HISS + transition-state theory with r2SCAN prefactors run on interstitial H in amorphous In-Sn oxide (In:Sn = 9:1), 153-atom sample no. 6 (remark: a learned potential made the glass; the activation energy is too high, to judge by measurements on In-Ga-Zn oxides) finished: E_a(D) of the defect (q = +1, 100–400 °C) = 1.59 eV, common logarithm of the pre-exponential diffusion constant D₀ in cm² s⁻¹, charge state +1, 100 to 400 °C = -0.5
HSE06 (relaxed in HSE06) + transition-state theory with r2SCAN prefactors run on interstitial H in amorphous In-Hf-Zn oxide (In:Hf:Zn = 3:1:2), mean over samples (remark: a learned potential made the glass; the activation energy is too high, to judge by measurements on In-Ga-Zn oxides) finished: E_a(D) of the defect (q = +1, 100–400 °C) = 1.26 eV